DFT results

LDA predicts that rock-salt NbC (Fm-3m) has a DOS within ~0.2 eV of EF of 0.372 states/eV per atom and a mean magnitude of the group velocity on the Fermi surface of 7.998 10⁵ m/s.
PBE gives Al2ScBiO6 (P21/c) (remark: doubtful: it includes the strain energy of another functional's geometry) a heat of formation of -2.5 eV/atom.